First-principles data

With HSE06@PBE, we obtain for In2GaP3 (010) (#44) (18.2 Å slab) a theoretical band gap of 1.78 eV.
With DFT-LDA, we obtain for an atomically thin sheet of ScInSe3 (#156) (2 ML) a theoretical band gap of 0.00 eV.